- LiCu2Si (Fm-3m), r2SCAN structure: r2SCAN mean Fermi velocity 11.2 ×10⁵ m/s
- splitting of an adsorbed CF species into atomic C and atomic F, both adsorbed on Co(0001): harmonic transition-state theory on optB88-vdW//rev-vdW-DF2 (remark: the same calculation in rev-vdW-DF2 missed its lab check on barriers) log10 of the forward rate constant in s⁻¹ (200 °C) 0.7, log10 of the forward rate constant in s⁻¹ (300 °C) 2.8, log10 of the forward rate constant in s⁻¹ (400 °C) 4.4, log10 of the backward rate constant in s⁻¹ (300 °C, per site at unit coverages) 0.6